At the HSEsol level, a (010)-oriented BaCuBiSe3 surface in P21/m (6.2 Å slab) shows a theoretical direct band gap of 1.546 eV.
At the hybrid DFT (HSE06) level, a (11-20)-oriented CsLiTiF6 surface in P312 (5.3 Å slab) shows a theoretical direct band gap of 7.177 eV.
According to HSE03, AlNbO4 in P2/c has a theoretical direct band gap of 4.761 eV.
According to hybrid DFT (HSE06), ordered In0.4Al0.6P0.8Sb0.2 in Cm has a theoretical direct band gap of 2.053 eV.
At the rVV10 level, a freestanding sheet of PtSSe in P-3m1 (4 ML) (remark: doubtful: the gap is so narrow that the bands may be crossed or inverted) shows a theoretical direct band gap of 0.634 eV.
As measured, bulk InP (zincblende, F-43m) has a band gap of 1.34 eV (298 K, direct). At the HISS level, a (001)-oriented InP surface in P42/mnm (10.4 Å slab) shows a theoretical direct band gap of 1.724 eV.
According to GW (G0W0 from r2SCAN), the (111) surface of Mg8SiSn3 in Pm-3m (7.7 Å film) has a theoretical direct band gap of 1.105 eV.
At the HSE12s+SOC level, a (001)-oriented ordered In0.5Ga0.5AlO3 surface in C2/c (7.8 Å slab) shows a theoretical direct band gap of 3.280 eV.
According to DFT-LDA, Cd3Zn2S5 in C2 has a theoretical direct band gap of 1.340 eV.
At the HISS+SOC level, a (11-20)-oriented ordered In0.5Ga0.5P0.25Sb0.75 surface in P3m1 (10.8 Å slab) shows a theoretical direct band gap of 1.463 eV.
At the BEEF-vdW level, the (001) surface of SrTeO4 in P2/c (10.6 Å film) shows a theoretical direct band gap of 1.874 eV.
According to hybrid DFT (HSE06), a (010)-oriented Ba2TiS3Se surface in Immm (4.9 Å slab) has a theoretical direct band gap of 2.300 eV.
At the hybrid DFT (HSE06) level, a (010)-oriented ordered In0.6Al0.4P0.8As0.2 surface in Imm2 (6.1 Å slab) shows a theoretical direct band gap of 1.378 eV.
According to r2SCAN+SOC, BaCaSn in Pnma has a theoretical direct band gap of 0.492 eV.
At the HISS level, a (001)-oriented ordered Mg0.5Zn0.5SiO3 surface in C2/c (5.0 Å slab) shows a theoretical direct band gap of 5.546 eV.
At the hybrid DFT (HSE06) level, Ca2LaBiO6 in R-3 shows a theoretical direct band gap of 4.366 eV.
At the hybrid DFT (HSE06) level, KAuCl4 in P21/c shows a theoretical direct band gap of 2.891 eV.
According to MS0, a (010)-oriented Ag2SnSe3 surface in Fdd2 (19.2 Å slab) has a theoretical direct band gap of 0.452 eV.
According to hybrid DFT (HSE06), a (11-20)-oriented NaIrS2 surface in P-3m1 (9.1 Å slab) has a theoretical direct band gap of 1.246 eV.
According to DFT (r2SCAN), a (010)-oriented ordered In0.5Ga0.5As0.5Sb0.5 surface in Cm (4.3 Å slab) has a theoretical direct band gap of 1.771 eV.
According to DFT (PBEsol), K4OBr2 in I4/mmm has a theoretical direct band gap of 1.003 eV.
At the HSE06@PBE level, the (001) surface of GeSiO4 in P-421m (16.7 Å film) shows a theoretical direct band gap of 2.917 eV.
Experiment gives La2Ti2O7 (monoclinic perovskite, P21) a band gap of 3.8 eV. At the hybrid DFT (HSE06) level, La2Ti2O7 in C2/m shows a theoretical direct band gap of 5.908 eV.
At the HISS+SOC level, a (11-20)-oriented Na2SrO2 surface in P-3m1 (9.4 Å slab) shows a theoretical direct band gap of 3.580 eV.
According to optB88-vdW, a freestanding sheet of HfS2 in R-3m (3 ML) has a theoretical direct band gap of 2.022 eV.
According to hybrid DFT (HSE06), a sheet of 2H-WTe2 in P63/mmc (2 layers) has a theoretical direct band gap of 1.410 eV.
According to hybrid DFT (HSE06), a (311)-oriented ThS2 surface in Fm-3m (11.9 Å slab) has a theoretical direct band gap of 3.109 eV.
According to DFT (PBEsol), a (11-20)-oriented Sr2CuO2Br surface in R-3m (4.0 Å slab) has a theoretical direct band gap of 1.577 eV.
At the HSE06@PBE level, a freestanding sheet of ordered Sn0.5Ge0.5S0.5Se0.5 in P21/m (1L) shows a theoretical direct band gap of 1.819 eV.
According to hybrid DFT (HSE06), ZnIn4P4S in R3m has a theoretical direct band gap of 1.385 eV.
At the BEEF-vdW level, Sn5S2Se8 in C2/m shows a theoretical direct band gap of 0.931 eV.
At the HSE03 level, Rb4OBr2 in I4/mmm shows a theoretical direct band gap of 1.506 eV.